r²SCAN+rVV10 gives I adsorbed on clean Cu(111), coverage 1.5 nm⁻² (A = 0.66 nm² per surface cell) (remark: from a provisional projection) a mean I-Cu ICOHP (added I bonded to 3 Cu, in an hcp hollow) of -1.15 eV and a mean I-Cu bond order ICOBI (added I bonded to 3 Cu, in an hcp hollow) of 0.19.